Simulation summary

Al2CS (space group I-42d) by HSE => calculated lowest direct bandgap 2.53 eV
Sn3Se4 (space group Pbam) by r²SCAN => ΔH_f -0.42 eV/atom
B2 ScIr (space group Pm-3m), (211) facet by r²SCAN => work function Φ 3.50 eV
La4IrAl (space group F-43m) by r²SCAN => bulk modulus K 52 GPa